{"compound": "LaHoH2I4", "space_group": "P-6m2", "method": "r²SCAN+rVV10 shifted to the HSE06 gap", "remark": "4f levels left out", "onset of direct absorption at 1 per μm [eV]": 4.07, "calculated onset above band gap [eV]": 0.54, "onset of direct absorption at 10 per μm [eV]": 4.39, "direct absorption at 589 nm [per μm]": 0.00, "efficiency of an ideal solar cell 0.5 μm thick by direct absorption [%]": 0.4}
{"compound": "sodium cadmium titanium fluoride (Na2CdTiF8)", "space_group": "Cmmm, No. 65", "method": "r²SCAN shifted to the HSE06 gap", "onset of direct absorption at 1 per μm [eV]": 5.60, "calculated onset above band gap [eV]": 0.11, "onset of direct absorption at 10 per μm [eV]": 7.29, "direct absorption at 589 nm [per μm]": 0.00, "efficiency of an ideal solar cell 0.5 μm thick by direct absorption [%]": 0.0}